Calculated properties

1. CsCl-type ruthenium monosilicide in Pm-3m, -1% uniaxial strain along [110]: GGA-PBE lowest Γ-point phonon frequency excluding acoustic modes (imaginary reported as negative) 201.7 cm⁻¹
2. Co2GeSi in P21, -1.2% uniaxial strain along [001]: PET-MAD-S 1.6+D3(BJ) (machine-learned potential) lowest Γ-point phonon frequency excluding acoustic modes (imaginary reported as negative) 123.3 cm⁻¹
3. cobalt distannide in I4/mcm, +3% biaxial strain in the (001) plane, other dimensions held: GGA-PBEsol lowest Γ-point phonon frequency excluding acoustic modes (imaginary reported as negative) 92.10 cm⁻¹
4. Ti3InN in Pm-3m, +1.5% uniaxial strain along [110]: GGA-PBEsol lowest Γ-point phonon frequency excluding acoustic modes (imaginary reported as negative) 155.1 cm⁻¹